| formula | system | method | germanium–nitrogen separation along the bond to the leaving group [angstrom] | new-bond length d(Ge–O) [angstrom] | angle subtended at the central atom by the added group and the leaving group [deg] |
|---|---|---|---|---|---|
| the second intermediate in the aqueous cleavage of the Ge-N bond of GeF3-NH2 (a cluster model of the oxidised surface of a nitride of Ge) by H2O2 (keeping its O-O bond) | 3 further explicit waters, etchant at 1 mol/L, associative path; at this point: adduct | B3LYP-D4/C-PCM | 1.846 | 1.839 | 122 |